(2×2)-O/Ru(0001) (0.25 ML, hcp hollow), C atom (bonded to 3 H and C; one of 4 alike) of intact adsorbed SiH3(NiPr2), coverage 0.99 per nm²; r2SCAN on r2SCAN+rVV10 geometries (remark: at best metastable, as a reacted form is lower); C Bader charge (ground state) 0.02 e; max–min spread in initial-state C 1s chemical shifts among like atoms 0.16 eV
diamond cubic elemental silicon (space group Fd-3m), Ge-vacancy complex, charge -1, spin 3/2, about C3v symmetry, nucleus: Si with 4 Si at 2.36 to 2.37 Å, 2.37 Å from the atom with the most spin, mean of 3 alike; r2SCAN on HSE06 geometries (remark: the ground state is unsure); integrated spin magnetization in the atom's Voronoi volume 0.042 electrons
intermediate 1 for Si-N scission in Si(OH)3-NH2 (Si3N4 cluster model) by aqueous NH2O⁻, 3 further explicit waters, etchant at 1 mol/L, associative path; at this point: adduct; B3LYP-D4/C-PCM; length of the Si–N bond to the leaving group 1.761 angstrom
intermediate of the gas-phase ligand exchange Ru(Me-amd)2(CO)2 + Si2H6 → RuH(Me-amd)(CO)2 + CH3NC(CH3)N(CH3)SiH2SiH3, singlet, with both the old and the new bonds; Me-amd: N,N'-dimethylacetamidinate; ωB97X-D3(BJ); Si-N internuclear distance for the bond formed in going from reactants to products 1.96 angstrom; Si-N Mayer bond order (bond formed by the reaction) 0.64
anatase-phase TiO2 in which hafnium replaces 1 of the titanium atoms in 8 formula units, stress-free, space group P-42m, the ideal anatase cell's axes a ≤ b; PBEsol (remark: the same calculation in r2SCAN+rVV10 missed its lab check); soft-mode frequency along the a axis 87 cm^-1; soft-mode frequency ωs in the b direction 87 cm^-1; soft-mode frequency ωs in the c direction 295 cm^-1; soft-mode share of the a-axis lattice permittivity 0.36; relative weight of the soft mode in the phonon part of the permittivity (E ∥ b) 0.36; ratio of the soft-mode dielectric strength to the ionic permittivity along c 0.42
gaseous HfF4(OMe2), name: (dimethyl ether)tetrafluorohafnium; binary-encounter-Bethe (BEB) theory on Hartree-Fock orbitals with an ωB97M-V threshold (remark: not checked against measurements; Hartree-Fock's electronic state may differ from DFT's); total electron-impact ionization cross section at 100 eV 13.2 Å²; total electron-impact ionization cross section at 200 eV 11.8 Å²; total electron-impact ionization cross section at 500 eV 7.66 Å²; total electron-impact ionization cross section at 1000 eV 4.83 Å²
clean Rh(111), Sn atom (bonded to 4 N, and to 2 Rh of the surface) of intact adsorbed Sn(NMe2)4, coverage 1.01 per nm²; r2SCAN ΔSCF on r2SCAN+rVV10 geometries (remark: not checked against measurements; partly dissociated, with a bond stretched by over 18%; at best metastable, as a reacted form is lower); core-level Sn 3d5/2 binding-energy shift (relative to Sn bonded to 4 N in gaseous Sn(NMe2)4, after adding the adsorbate-free surface's work function) -1.25 eV; initial-state part of the Sn 3d5/2 shift (relative to Sn bonded to 4 N in gaseous Sn(NMe2)4, after adding the adsorbate-free surface's work function) 1.09 eV; final-state (screening) part of the Sn 3d5/2 shift (relative to Sn bonded to 4 N in gaseous Sn(NMe2)4, after adding the adsorbate-free surface's work function) -2.34 eV
Sc- and Ta-codoped o-HfO2 (Pca2₁), Sc at 3.12% and Ta at 3.12% of the cation sublattice, stress-free, one quasi-random Hf30ScTaO64 cell, single domain, axis 1 the long one and 3 along the polarization as counted from fluorite; r2SCAN+rVV10; clamped-ion term e33^(0) 0.63 C/m²; e33 − e33^(0), with e33^(0) the clamped-ion term -2.01 C/m²; elastic constant C33 without internal-strain relaxation 455 GPa
pseudomorphic Si0.5Ge0.5(001)-2×1 on the Si lattice (−2.0% strain), with co-adsorbed H on sites surrounding the reaction site, reaction Ge2H6(g) → GeH3* + GeH3* (dissociative adsorption; GeH3 goes to the Si atom and GeH3 to the Ge atom) at the two atoms of one dimer (bare Si and bare Ge), 2.36 nm² cell; RPBE//r2SCAN+rVV10 (remark: not checked against measurements; one random arrangement of the alloy; other bonds change too; the product isn't quite the equation's); energy of reaction, from isolated reactants to product -0.11 eV
gaseous SiCpCl2, name: dichloro(cyclopentadienyl)silicon; ωB97X-D3(BJ); Hirshfeld charge q(Si) 0.29 e; cyclopentadienyl Hirshfeld charge q(Cp) -0.04 e; Hirshfeld net atomic charge on each chlorine -0.13 e; integrated spin density on the Si atom (Hirshfeld partitioning) 0.69; integrated spin density on the cyclopentadienyl moiety (Hirshfeld partitioning) 0.11; Hirshfeld atomic spin population of each Cl 0.10
monoclinic P21/c Hf0.5Zr0.5O2 with 6.25% Ge substitution on the cation sublattice and 3.12% uncompensated vacancies on the O sublattice, stress-free, one quasi-random Hf15Zr15Ge2O62 cell; LDA (remark: not checked against measurements); mean static dielectric constant at fixed strain 19.2; orientationally averaged ε∞ 5.29; lowest principal static κ at fixed strain 16.6; intermediate principal clamped static permittivity ε^S 19.7; greatest principal value of the static relative permittivity tensor at zero strain change 21.2
oxygen-modified ML MoS2 (8.6 S/nm² replaced, each by 2 O), 1.40 nm² cell; rev-vdW-DF2//r2SCAN+rVV10 (remark: a rebuilt layer, which a real surface needn't reach); vacuum level shift relative to the unmodified surface, referenced to the electrostatic potential deep in the slab 1.57 eV
[Cu(H2PO4)(H2O)2] in aqueous solution, T-shaped, singlet, ligand bound by 1 phosphoryl O, protonated at phosphoryl O ×2; ligand, in any protonation state: phosphate; ωB97M-V/SMD//B3LYP-D4 with 12 explicit outer waters; total IAO charge on the outer water molecules 0.13 e
SiF3CH3* ⟶ SiF2CH3* + F* at the Si-terminated (011) facet of PtSi (lattice constants b < a < c); optB88-vdW//rev-vdW-DF2 (remark: the same calculation in rev-vdW-DF2 missed its lab check); activation energy from the adsorbed reactant 1.04 eV; apparent activation barrier, referenced to the gas-phase reactant 0.65 eV
amorphous GaZnO_x (Ga/Zn = 1/2), O atom (neighbours Ga at 1.86 Å (which has 3 O), Zn at 1.98 Å (4 O), Zn at 2.08 Å (4 O), Zn at 2.17 Å (4 O); 3.55 Å from the defect) at an O vacancy holding one H (charge 0; as H on metal; the missing O was bonded to 4 Zn; nearest metals Zn at 1.7 Å, Zn at 2.0 Å, Zn at 2.3 Å, Zn at 2.7 Å and Zn at 3.2 Å); LAK on r2SCAN geometries (remark: not checked against measurements; a learned potential made the glass; it may ionize in a larger cell; this form is never the stable one in HSE06); oxygen-17 isotropic hyperfine coupling (HFC) -54.8 MHz; smallest-magnitude ¹⁷O A-tensor principal component -42.6 MHz; ¹⁷O hyperfine coupling Ayy (intermediate-magnitude principal value) -43.0 MHz; ¹⁷O hyperfine principal value (largest in magnitude) -78.8 MHz
InGaZnO4 (space group P2/m), interstitial N, with its cations ordered, net spin 1 μB at charge +2 and 2 μB at charge +1, in a metastable form at charge +2; HSE06 (remark: one charge is never the lowest (negative U); such barriers missed their lab check, and real ones can be far lower); ΔEb for electron capture, q = +2 (classical, from potential energy curves along the configuration coordinate) 0.04 eV
BN (space group F-43m), interstitial H, charge -1, C3v symmetry, local vibrational mode: the 2nd highest of 2, a bend or wag of H across its bond to B, 2-fold degenerate; PBEsol at r2SCAN's lattice; harmonic vibrational wavenumber 1873 cm^-1
gas-phase ligand exchange between Rh(CH2CHCH2)3 and BCl3 to form Rh(CH2CHCH2)2Cl and BCl2CH2CHCH2; ωB97X-D3(BJ); r_Rh–Cl (new bond in product 1) 2.34 angstrom; Rh–Cl Mayer bond order in the first product (new bond) 0.78; Hirshfeld atomic charge of rhodium in product 1 0.38 e; interatomic distance R(B-C) of the newly created bond in the second product 1.57 angstrom; B-C Mayer BO (bond formed, product 2) 1.14; B Hirshfeld charge (product 2) 0.18 e
gas-phase reaction Sc(NEtMe)3 → Sc(NEtMe)2 + NEtMe; PBE0-D3(BJ); r(Sc-N), leaving ligand, reactant geometry 2.017 angstrom; total Wiberg-Mayer bond order to the dissociating ligand 0.86; relaxed stretching force constant of the bond being broken 235 N/m; q_Bader(LG), reactant (LG = leaving group) -0.66 e; vertical electronic dissociation energy (unrelaxed fragments) 377 kJ mol⁻¹
amorphous In-Ga-Zn oxide (In:Ga:Zn = 3:1:2), In atom (with a share of the trapped electrons; neighbours O at 2.15, 2.21, 2.21 and 2.25 Å; nearest metal In at 3.01 Å; 1.31 Å from the defect) at an O vacancy (charge 0; the missing O was bonded to 3 In; nearest metals In at 1.3 Å, In at 1.9 Å, In at 2.6 Å, In at 3.6 Å and Zn at 3.8 Å); r2SCAN ΔSCF (remark: not checked against measurements; a learned potential made the glass); XPS chemical shift ΔEb of the In 3d level relative to its mean in the defect-free film -0.25 eV
unsupported 6-cation-layer Hf0.5Zr0.5O2 (001) slab cleaved from the tetragonal P42/nmc phase, indexed on a 3.6 × 3.6 × 5.2 Å cell, Hf and Zr in alternate planes, bare; r2SCAN+rVV10 (remark: not checked against measurements); average bond length in cation layer 1 from the surface (averaged over both surfaces) 2.049 angstrom; average bond length in cation layer 2 from the surface (averaged over both surfaces) 2.110 angstrom; average bond length in cation layer 3 from the surface (averaged over both surfaces) 2.130 angstrom
clean W(110), reaction Mo(C6H6)2 → C12H11Mo* + H* (by C-H scission) at a full inhibitor layer of (dimethylamino)trimethylsilane (bound by SiMe3(NMe2) → SiC5H14N* + ½ H2; 2.0 per nm²), 1.48 nm² cell; optB88-vdW//r2SCAN+rVV10 (remark: not checked against measurements; a structure isn't fully relaxed; the inhibitors move aside, over an unknown barrier); apparent activation energy relative to the separated reactants 1.25 eV; ΔE‡ shift of the TS level by the inhibitor (inhibited − uninhibited, best site on each) 4.11 eV
gaseous PH2I, name: iodophosphine; CCSD(T)//ωB97X-D3(BJ) (remark: not checked against measurements); adiabatic ionisation energy 9.24 eV; EA (vertical) 0.04 eV; EA_ad 1.18 eV; vertical detachment energy of the anion 2.17 eV
gaseous bis(tert-butyl)tellurium (Te(tBu)2), Te atom (bonded to 2 C), isolated molecule; PBEsol ΔSCF on r2SCAN+rVV10 geometries (remark: its lab check passed, but lacked some of these elements; its calibration, in a metal, may not carry over); Te 3d5/2 photoelectron peak position on a vacuum-referenced binding-energy scale calibrated with one experimental line 578.60 eV